C substituting for Si at the Σ5 (210)[001] symmetric tilt grain boundary in diamond-cubic Si, substituting on the most open Si site, charge 0, one solute atom per 0.99 nm² | r²SCAN (remark: not checked against measurements) | solute binding energy relative to a substitutional site in bulk Si, negative if bound: 0.27 eV